Simulation summary

PBEsol ΔSCF on r2SCAN+rVV10 geometries run on hydroxylated monoclinic ZrO2(-111), with 4.5 bridging OH per nm², surface Zr atom (bonded to 6 O, and to Cl of the adsorbate; 1.3 Å below the adsorbate-free surface's top heavy atom) beside the adsorbed product of the step O-H* + AlMe2Cl → O-AlMeCl* + CH4, coverage 0.75 per nm² (remark: its lab check passed, but had no case like this; its calibration, in a metal, may not carry over; the product may have lower forms; less sure for a transition metal in a compound) finished: BE(Zr 3d5/2) relative to E_vac of the surface prior to adsorption (single-line experimental calibration) = 186.16 eV